Computed values

Crystal  Case  Method  Remark  Mean hop length along the easiest endless path [Å]
an extra S atom in amorphous TiSi  mean over cells  r2SCAN on a learned potential's geometries  one hop may have a higher saddle; an unconverged hop may be higher; a learned potential made the glass  1.3